Calculated properties

With DFT (PBE), we obtain for SnSi3Ge4 in P-43m a cell volume per atom of 24 Å³/atom.
With DFT (PBE), we obtain for YIn2N3 in Immm, No. 71 a cell volume per atom of 14 Å³/atom.
With PET-OMAD-S (machine-learned potential), we obtain for Au2GaAl3 in Pmmm a cell volume per atom of 19 Å³/atom.
With DFT-LDA, we obtain for CoNi3Si4 in R3 a cell volume per atom of 11 Å³/atom.